DFT (PBEsol) gives Na₃In₂GaO₆ (sodium indium gallium oxide) (C2/m) (remark: doubtful) a hole effective mass mh* harmonically averaged over directions of 1.625 m_0.

r2SCAN+rVV10 gives NiY₂GeO₆ (R3̄) (remark: doubtful) a hole effective mass mh* harmonically averaged over directions of 1.409 m_0.